DFT results

DFT (r2SCAN) gives the (131) surface plane of LaNiSi2 (Cmcm, orthorhombic) (spin polarization neglected) a surface energy γ of 1.26 J/m².

DFT (PBE) gives the (01-12) surface plane of SrNb2CN2 (P-3m1, trigonal) a surface energy γ of 0.80 J/m².